{"formula": "amorphous Ga2O3", "case": "O atom (bonded to 3 Ga; 2.59 Å from the defect) at an O vacancy holding one H (charge +1; as H on metal; the missing O was bonded to 3 Ga; nearest metals Ga at 1.8 Å, Ga at 2.2 Å, Ga at 2.3 Å, Ga at 3.1 Å and Ga at 3.6 Å)", "xc": "HSE06 on r2SCAN geometries", "remark": "such values missed their lab check; a learned potential made the glass", "NQCC C_Q for ¹⁷O [MHz]": 6.49}
{"formula": "a-Ga-Zn-O (cation ratio Ga:Zn = 1:5)", "case": "O atom (bonded to 1 Ga and 3 Zn; 3.85 Å from the defect) at interstitial H (charge +1; as a hydroxyl; nearest metals Zn at 2.5 Å, Zn at 2.5 Å, Zn at 2.6 Å, Zn at 2.8 Å and Zn at 2.9 Å)", "xc": "DFT-r2SCAN", "remark": "such values missed their lab check; a learned potential made the glass; includes a lasting rearrangement of the glass; the sign means little, as η is near 1", "NQCC C_Q for ¹⁷O [MHz]": 3.06, "asymmetry parameter η of the electric field gradient tensor": 0.99}
{"formula": "amorphous In-Ga oxide (In:Ga = 2:1)", "case": "O atom (bonded to 2 In and 2 Ga; 3.83 Å from the defect) at an O vacancy (charge +2; the missing O was bonded to 1 In and 2 Ga; nearest metals Ga at 2.1 Å, In at 2.2 Å, Ga at 2.6 Å, Ga at 2.8 Å and In at 3.6 Å)", "xc": "DFT-r2SCAN", "remark": "such values missed their lab check; a learned potential made the glass; includes a lasting rearrangement of the glass; the sign means little, as η is near 1", "NQCC C_Q for ¹⁷O [MHz]": -1.43, "asymmetry parameter η of the electric field gradient tensor": 0.90}
{"formula": "amorphous In-Zn oxide (In:Zn = 5:1)", "case": "O atom (bonded to 3 In and 1 Zn; to 4 In without the defect; 3.19 Å from the defect) at an O vacancy holding two H (charge 0; as two H on metals; the missing O was bonded to 3 In; nearest metals In at 1.8 Å, In at 2.3 Å, In at 2.4 Å, In at 3.1 Å and In at 3.3 Å)", "xc": "HSE06 on r2SCAN geometries", "remark": "such values missed their lab check; a learned potential made the glass", "NQCC C_Q for ¹⁷O [MHz]": 2.09}
{"formula": "a-Ga-Zn-O (cation ratio Ga:Zn = 2:1)", "case": "O atom (bonded to 2 Ga and 1 Zn; 3.62 Å from the defect) at an O vacancy (charge +2; the missing O was bonded to 2 Ga and 1 Zn; nearest metals Ga at 2.1 Å, Zn at 2.1 Å, Ga at 2.5 Å, Zn at 2.8 Å and Ga at 3.1 Å)", "xc": "HSE06 on r2SCAN geometries", "remark": "such values missed their lab check; a learned potential made the glass; includes a lasting rearrangement of the glass", "NQCC C_Q for ¹⁷O [MHz]": 6.13}
{"formula": "amorphous multicomponent oxide with In, Ga and Zn cations in a mole ratio of 1:4:1", "case": "O atom (bonded to 1 In, 1 Ga and 1 Zn; 2.84 Å from the defect) at an O vacancy holding one H (charge +1; as H on metal; the missing O was bonded to 3 Ga and 1 Zn; nearest metals Ga at 1.8 Å, Ga at 2.0 Å, Ga at 2.4 Å, Zn at 2.6 Å and Ga at 3.6 Å)", "xc": "HSE06 on r2SCAN geometries", "remark": "such values missed their lab check; a learned potential made the glass", "NQCC C_Q for ¹⁷O [MHz]": 5.41}
{"formula": "amorphous InGaZnO4 with a low mass density of 5.53 g cm⁻³", "case": "O atom (bonded to 2 In and 2 Zn; 3.96 Å from the defect) at two interstitial H from a split H2 (charge 0; as one H on metal and a hydroxyl; the metals nearest to either H are Zn at 1.6 Å, Ga at 2.4 Å, Zn at 2.5 Å, Ga at 2.6 Å and Zn at 2.7 Å)", "xc": "HSE06 on r2SCAN geometries", "remark": "such values missed their lab check; a learned potential made the glass", "NQCC C_Q for ¹⁷O [MHz]": 1.72}
{"formula": "amorphous multicomponent oxide with In, Ga and Zn cations in a mole ratio of 3:2:1", "case": "O atom (bonded to 3 In; 3.03 Å from the defect) at an O vacancy (charge 0; the missing O was bonded to 2 In, 1 Ga and 1 Zn; nearest metals In at 1.7 Å, Ga at 1.8 Å, Zn at 2.2 Å, In at 2.4 Å and In at 3.4 Å)", "xc": "LAK on r2SCAN geometries", "remark": "such values missed their lab check; a learned potential made the glass", "NQCC C_Q for ¹⁷O [MHz]": 4.52}
{"formula": "a-In-Ga-O (cation ratio In:Ga = 1:5)", "case": "O atom (bonded to 1 In and 2 Ga; 1.59 Å from the defect) at an O vacancy (charge +2; the missing O was bonded to 3 Ga; nearest metals Ga at 1.8 Å, Ga at 2.3 Å, Ga at 2.4 Å, Ga at 2.5 Å and In at 3.5 Å)", "xc": "LAK on r2SCAN geometries", "remark": "such values missed their lab check; a learned potential made the glass", "NQCC C_Q for ¹⁷O [MHz]": 4.29}
{"formula": "amorphous Ga-Zn oxide (Ga:Zn = 5:1)", "case": "O atom (bonded to 2 Ga and 1 Zn; 2.37 Å from the defect) at an O vacancy (charge +2; the missing O was bonded to 3 Ga; nearest metals Ga at 1.8 Å, Ga at 2.4 Å, Ga at 2.6 Å, Ga at 2.9 Å and Ga at 3.3 Å)", "xc": "DFT-r2SCAN", "remark": "such values missed their lab check; a learned potential made the glass; includes a lasting rearrangement of the glass", "NQCC C_Q for ¹⁷O [MHz]": 5.94, "asymmetry parameter η of the electric field gradient tensor": 0.77}
{"formula": "amorphous In-Ga-Zn oxide (In:Ga:Zn = 1:2:1)", "case": "O atom (bonded to 1 In, 2 Ga and 1 Zn; 2.75 Å from the defect) at interstitial H (charge -1; as H on metal; nearest metals In at 1.7 Å, Ga at 2.5 Å, Ga at 3.1 Å, Ga at 3.1 Å and In at 3.2 Å)", "xc": "DFT-r2SCAN", "remark": "such values missed their lab check; a learned potential made the glass; usually not the lowest form at this charge", "NQCC C_Q for ¹⁷O [MHz]": 4.73, "asymmetry parameter η of the electric field gradient tensor": 0.46}
{"formula": "a-In-Zn-O (cation ratio In:Zn = 2:1)", "case": "O atom (of a hydroxyl; neighbours Zn at 2.00 Å (which has 4 O), In at 2.32 Å (6 O), In at 2.46 Å (6 O); H at 0.969 Å; 0.97 Å from the defect) at an O vacancy holding two H (charge +2; as one H on metal and a hydroxyl; the missing O was bonded to 1 In and 2 Zn; nearest metals Zn at 1.7 Å, In at 2.1 Å, Zn at 2.5 Å, In at 3.4 Å and In at 3.5 Å)", "xc": "DFT-r2SCAN", "remark": "such values missed their lab check; a learned potential made the glass", "NQCC C_Q for ¹⁷O [MHz]": -6.13, "asymmetry parameter η of the electric field gradient tensor": 0.44}
{"formula": "amorphous multicomponent oxide with In, Ga and Zn cations in a mole ratio of 2:3:1", "case": "O atom (bonded to 3 Ga at 1.91 to 1.96 Å), defect-free, quenched sample 4", "xc": "DFT-r2SCAN", "remark": "such values missed their lab check; a learned potential made the glass; the sign means little, as η is near 1", "NQCC C_Q for ¹⁷O [MHz]": 4.17, "asymmetry parameter η of the electric field gradient tensor": 0.92}
{"formula": "a-In-Ga-O (cation ratio In:Ga = 1:1)", "case": "O atom (bonded to 3 In; 3.28 Å from the defect) at an O vacancy holding one H (charge +1; as H on metal; the missing O was bonded to 1 In and 2 Ga; nearest metals Ga at 1.9 Å, In at 2.3 Å, Ga at 2.8 Å, In at 3.5 Å and In at 3.6 Å)", "xc": "HSE06 on r2SCAN geometries", "remark": "such values missed their lab check; a learned potential made the glass", "NQCC C_Q for ¹⁷O [MHz]": -3.97}
{"formula": "amorphous multicomponent oxide with In, Ga and Zn cations in a mole ratio of 1:3:2", "case": "O atom (bonded to 2 Ga and 1 Zn; to 2 Ga and 2 Zn without the defect; 1.65 Å from the defect) at an O vacancy (charge +2; the missing O was bonded to 2 Ga and 1 Zn; nearest metals Ga at 1.9 Å, Zn at 2.6 Å, Ga at 2.6 Å, Ga at 3.3 Å and Zn at 3.4 Å)", "xc": "DFT-r2SCAN", "remark": "such values missed their lab check; a learned potential made the glass", "NQCC C_Q for ¹⁷O [MHz]": 5.53, "asymmetry parameter η of the electric field gradient tensor": 0.73}
{"formula": "a-In-Zn-O (cation ratio In:Zn = 1:3)", "case": "O atom (bonded to 1 In and 3 Zn; 3.87 Å from the defect) at interstitial H (charge -1; as H on metal; nearest metals Zn at 1.6 Å, Zn at 1.7 Å, Zn at 2.7 Å, In at 2.9 Å and Zn at 3.2 Å)", "xc": "HSE06 on r2SCAN geometries", "remark": "such values missed their lab check; a learned potential made the glass; usually not the lowest form at this charge; includes a lasting rearrangement of the glass", "NQCC C_Q for ¹⁷O [MHz]": 3.03}
{"formula": "amorphous multicomponent oxide with In, Ga and Zn cations in a mole ratio of 10:1:1", "case": "O atom (bonded to 4 In; 2.90 Å from the defect) at an O vacancy (charge +2; the missing O was bonded to 4 In; nearest metals In at 2.3 Å, In at 2.5 Å, In at 2.5 Å, In at 3.1 Å and In at 3.6 Å)", "xc": "DFT-r2SCAN", "remark": "such values missed their lab check; a learned potential made the glass", "NQCC C_Q for ¹⁷O [MHz]": -4.30, "asymmetry parameter η of the electric field gradient tensor": 0.34}
{"formula": "amorphous multicomponent oxide with In, Ga and Zn cations in a mole ratio of 5:1:6", "case": "O atom (bonded to 3 In and 1 Zn at 2.06 to 2.35 Å), defect-free, quenched sample 5", "xc": "HSE06 on r2SCAN geometries", "remark": "such values missed their lab check; a learned potential made the glass", "NQCC C_Q for ¹⁷O [MHz]": 3.33}
{"formula": "amorphous In2O3", "case": "O atom (bonded to 4 In; 3.57 Å from the defect) at an O vacancy (charge 0; the missing O was bonded to 4 In; nearest metals In at 2.0 Å, In at 2.1 Å, In at 2.3 Å, In at 2.8 Å and In at 3.4 Å)", "xc": "LAK on r2SCAN geometries", "remark": "such values missed their lab check; a learned potential made the glass; the structure isn't a minimum in HSE06; it may ionize in a larger cell", "NQCC C_Q for ¹⁷O [MHz]": -1.74}
{"formula": "a-In-Zn-O (cation ratio In:Zn = 1:2)", "case": "O atom (bonded to 2 In and 2 Zn at 1.90 to 2.22 Å), defect-free, quenched sample 5", "xc": "HSE06 on r2SCAN geometries", "remark": "such values missed their lab check; a learned potential made the glass", "NQCC C_Q for ¹⁷O [MHz]": -3.24}
{"formula": "amorphous In-Ga-Zn oxide (In:Ga:Zn = 1:3:6)", "case": "O atom (bonded to 2 Ga and 1 Zn; 3.06 Å from the defect) at interstitial H (charge -1; as H on metal; nearest metals Zn at 1.7 Å, Zn at 1.9 Å, Zn at 2.0 Å, Zn at 3.1 Å and Zn at 3.4 Å)", "xc": "LAK on r2SCAN geometries", "remark": "such values missed their lab check; a learned potential made the glass; usually not the lowest form at this charge; includes a lasting rearrangement of the glass", "NQCC C_Q for ¹⁷O [MHz]": 4.36}
{"formula": "a-Ga-Zn-O (cation ratio Ga:Zn = 1:2)", "case": "O atom (bonded to 3 Zn; 3.43 Å from the defect) at interstitial H (charge -1; as a hydroxyl; nearest metals Zn at 2.3 Å, Zn at 2.4 Å, Zn at 2.4 Å, Zn at 2.7 Å and Ga at 2.9 Å)", "xc": "DFT-r2SCAN", "remark": "such values missed their lab check; a learned potential made the glass; it may ionize in a larger cell; metals trap two of the electrons, and in HSE06 such forms are almost never as stable as charge +1; includes a lasting rearrangement of the glass", "NQCC C_Q for ¹⁷O [MHz]": 5.13, "asymmetry parameter η of the electric field gradient tensor": 0.73}
{"formula": "a-Ga-Zn-O (cation ratio Ga:Zn = 1:1)", "case": "O atom (bonded to 3 Ga; 3.52 Å from the defect) at interstitial H (charge -1; as a hydroxyl; nearest metals Ga at 2.4 Å, Zn at 2.5 Å, Zn at 2.5 Å, Ga at 2.8 Å and Ga at 3.0 Å)", "xc": "LAK on r2SCAN geometries", "remark": "such values missed their lab check; a learned potential made the glass; metals trap two of the electrons", "NQCC C_Q for ¹⁷O [MHz]": 5.67}
{"formula": "a-In-Ga-O (cation ratio In:Ga = 1:2)", "case": "O atom (bonded to 2 In and 1 Ga; 3.00 Å from the defect) at an O vacancy (charge 0; the missing O was bonded to 1 In and 2 Ga; nearest metals Ga at 1.2 Å, In at 2.2 Å, Ga at 2.6 Å, Ga at 2.8 Å and Ga at 3.5 Å)", "xc": "HSE06 on r2SCAN geometries", "remark": "such values missed their lab check; a learned potential made the glass", "NQCC C_Q for ¹⁷O [MHz]": 4.60}
{"formula": "a-In-Zn-O (cation ratio In:Zn = 1:5)", "case": "O atom (bonded to 4 Zn; 3.36 Å from the defect) at interstitial H (charge +1; as a hydroxyl; nearest metals Zn at 2.3 Å, Zn at 2.4 Å, Zn at 2.5 Å, Zn at 2.6 Å and Zn at 3.1 Å)", "xc": "LAK on r2SCAN geometries", "remark": "such values missed their lab check; a learned potential made the glass; the sign means little, as η is near 1", "NQCC C_Q for ¹⁷O [MHz]": -1.97}
{"formula": "amorphous multicomponent oxide with In, Ga and Zn cations in a mole ratio of 2:1:3", "case": "O atom (bonded to 1 In, 1 Ga and 2 Zn at 1.91 to 2.21 Å), defect-free, quenched sample 3", "xc": "HSE06 on r2SCAN geometries", "remark": "such values missed their lab check; a learned potential made the glass", "NQCC C_Q for ¹⁷O [MHz]": 5.30}
{"formula": "amorphous multicomponent oxide with In, Ga and Zn cations in a mole ratio of 5:1:3", "case": "O atom (bonded to 2 In and 2 Zn; to 2 In and 1 Zn without the defect; 3.11 Å from the defect) at an O vacancy holding one H (charge +1; as H on metal; the missing O was bonded to 2 In and 2 Zn; nearest metals In at 1.9 Å, Zn at 2.0 Å, Zn at 2.4 Å, In at 2.6 Å and Ga at 3.5 Å)", "xc": "LAK on r2SCAN geometries", "remark": "such values missed their lab check; a learned potential made the glass; the sign means little, as η is near 1", "NQCC C_Q for ¹⁷O [MHz]": -2.48}
{"formula": "a-In-Zn-O (cation ratio In:Zn = 1:1)", "case": "O atom (bonded to 3 In and 1 Zn; 2.95 Å from the defect) at interstitial H (charge -1; as H on metal; nearest metals Zn at 1.6 Å, In at 2.0 Å, In at 2.7 Å, Zn at 2.7 Å and Zn at 2.8 Å)", "xc": "LAK on r2SCAN geometries", "remark": "such values missed their lab check; a learned potential made the glass; usually not the lowest form at this charge; includes a lasting rearrangement of the glass", "NQCC C_Q for ¹⁷O [MHz]": -2.20}